Compound  Symmetry  System  Theory  Result
RbKNaCuF6  F-43m  -  GGA-PBEsol  polycrystalline longitudinal elastic wave velocity vl 4.687 km/s; transverse elastic wave velocity in the polycrystal 2.669 km/s; Debye temperature ΘD from the average sound velocity 363.2 K
Ta2VC2  R-3m  (11-20) surface plane, d_slab = 6.1 Å  GGA-PBEsol  electron work function 3.7 eV